r2SCAN meta-GGA gives Nb2CuP (space group #11) an average Bader charge of Nb of 1.05 e, an average Bader charge of Cu of -0.74 e and an average Bader charge of P of -1.37 e.

r2SCAN meta-GGA predicts that Ca8Ir2Ag (space group Cm) has a formation enthalpy of -0.26 eV/atom.

r2SCAN+rVV10 predicts that K2AgMgBr5 (space group Cmc21) has an electron effective mass of 0.40 mₑ.

r2SCAN+rVV10 gives RbZnP (space group #187) a shortest Zn–P distance of 2.35 Å and a shortest Rb–Zn distance of 3.57 Å.

r2SCAN meta-GGA gives Ba2Zn5Si (space group #63) a L* (CIELAB colour) of 81, an a* of 4, a b* of 10 and a C* value in CIELAB color space of 10.

r2SCAN+U predicts that CaInNpCl6 (space group #163) has a formation enthalpy of -2.17 eV/atom.

r2SCAN+rVV10 gives ordered Hg0.25Cd0.75S (space group #215) a mean Hg Bader volume of 25.2 Å3, a mean Cd Bader volume of 20.5 Å3 and a mean S Bader volume of 28.7 Å3.

r2SCAN meta-GGA predicts that BaAgAl2 (space group #166) has a L* (CIELAB colour) of 71, an a* of -3, a b* of 2 and a C* value in CIELAB color space of 3.

r2SCAN meta-GGA predicts that CaY2BiO6 (space group R3) has an energy above the ground-state hull of 79 meV per atom, a cohesive energy Ec of 5.83 eV/atom, a density of 5.84 g/cm^3 and a DFT+SOC formation energy of -2.821 eV/atom.

r2SCAN meta-GGA gives Ti2IrPdCu2In2 (space group #115) an imaginary part of the dielectric constant due to interband transitions at 0.5 eV of 19, an imaginary part of the dielectric constant due to interband transitions at 0.75 eV of 10, an imaginary part of the dielectric constant due to interband transitions at 1 eV of 42, an imaginary part of the dielectric constant due to interband transitions at 1.25 eV of 27, an imaginary part of the dielectric constant due to interband transitions at 1.5 eV of 26 and an imaginary part of the dielectric constant due to interband transitions at 2 eV of 19.

r2SCAN + spin-orbit coupling predicts that LiSr2AtO6 (space group #12) has a VB spin splitting of 0.00 meV, a spin-splitting parameter α of the valence band of 0.00 eV Å, a spin splitting ΔCB of 0.00 meV and a spin-splitting parameter α of the conduction band of 0.00 eV Å.

r2SCAN+U predicts that Ba2SrCu3O6 (space group #123) has a formation enthalpy of -1.89 eV/atom.

r2SCAN+rVV10 gives K3Sc2VSe6 (space group #12) a shortest V–Se distance of 2.63 Å, a shortest Sc–Se distance of 2.72 Å and a shortest K–Se distance of 3.20 Å.

r2SCAN meta-GGA predicts that BaNi2Si2 (space group #63) has a number of 5p electrons per barium atom in filled states of 6.0, an occupied Ba 5p band center relative to the Fermi level of -13.68 eV, a number of 3d electrons per nickel atom in filled states of 8.9, an occupied Ni 3d band center relative to the Fermi level of -2.33 eV, a number of 3p electrons per silicon atom in filled states of 3.3 and an occupied Si 3p band center relative to the Fermi level of -3.21 eV.

r2SCAN meta-GGA gives Ca2Rh3IrGa4 (space group #115) a hyperbolic bandwidth of 0.00 eV and an interband ε2 averaged over 800–2500 nm of 43.

r2SCAN meta-GGA predicts that NpBe13 (space group Fm-3c) has a mean Np Bader volume of 20.4 Å3 and a mean Be Bader volume of 8.8 Å3.